DFT results

When Sc4Cu3Ag (P4/mmm) is calculated with r²SCAN, the DOS at EF is 0.64 per eV per atom. When NaTeO2Cl (P2_1/m) is calculated with r²SCAN, the effective mass of holes at 23° to the bc-plane normal is 1.6 m_e, the hole eff. mass (b direction) is 3.1 m_e and the effective hole mass 11° away from the [10−1] direction is 3.5 m_e. When MgZn2As2 (P-3m1) is calculated with r²SCAN, the K/G is 1.94, the P-wave velocity VP is 4.70 km/s, the transverse sound velocity is 2.60 km/s, the average sound speed v_avg is 2.89 km/s, the TD is 323 K and the glass limit of κ_lat is 0.77 W m-1 K-1. We ran r²SCAN on Sc6NiAg2 (Amm2) and found that its nickel electric field gradient (Vzz) is 7.22 ×10²¹ V/m², its Ni quadrupolar asymmetry parameter ηQ is 0.02, its abs(CQ) for Ni is 28.3 MHz, its highest ν_NQR(Ni) is 14.1 MHz, its silver electric field gradient (Vzz) is -11.1 ×10²¹ V/m² and its Ag quadrupolar asymmetry parameter ηQ is 0.19. We ran r2SCAN+U+rVV10 on CsYVCl6 (P312) and found that its mn* parallel to the (001) plane is 3.7 m_e and its electron effective mass along c is 13 m_e. We ran r²SCAN on Rb3MnH6 (Fm-3m) and found that its abs(CQ) for H is 0.063 MHz and its highest ν_NQR(H) is 0.048 MHz. We ran r²SCAN on FeCo2Ni (P4/mmm) and found that its free-carrier plasma frequency is 7.21 eV, its square root of the mean-square Fermi velocity is 5.55 ×10⁵ m/s, its ρ0 × λ is 6.69 ×10⁻¹⁶ Ω m², its lowest free-carrier plasma energy is 6.98 eV, its max. plasma freq. is 7.64 eV and its resistivity–mean free path product along the best axis is 5.30 ×10⁻¹⁶ Ω m². When YPt6B2 (P6/mmm) is calculated with r²SCAN, the Y 4d PDOS at EF (states/eV/Y atom) is 0.24, the Pt 5d PDOS at EF (states/eV/Pt atom) is 0.25 and the B 2p PDOS at EF (states/eV/B atom) is 0.16. When Ti4Ru5Ga (P4/mmm) is calculated with r²SCAN, the ρ × λ (worst axis) is 35.8 ×10⁻¹⁶ Ω m². When KPbRhO4 (Imma) is calculated with r2SCAN shifted to the HSE06 gap, the long-wavelength refractive index is 2.88, the optical permittivity ε_opt is 8.29, the refractive index n (λ = 589 nm) is 3.61, the long-wavelength birefringence is 0.442, the 589 nm birefringence is 0.714 and the energy at which direct absorption first reaches 1 per micrometre is 1.62 eV. When MnPd6Au2 (C2/m) is calculated with r²SCAN, the G-modulus is 53.5 GPa, the modulus of elasticity is 145 GPa, the Poisson coefficient is 0.36, the calculated density is 13 g/cc, the bulk modulus is 168 GPa and the universal anisotropy factor AU is 1.2. We ran r²SCAN on MgRh4Sn3 (I4/mmm) and found that its average interband ε₂ between 800 and 2500 nm is 27.